DFT results

CdSnS3 in R3m (+1.5% uniaxial strain along [1-100]) was studied in PBE+D3(BJ), where its volume equals 21.7 Å³/atom.